DFT results

With r2SCAN+rVV10, we obtain for BeHgS2 [#156] an E_form of -0.61 eV atom⁻¹.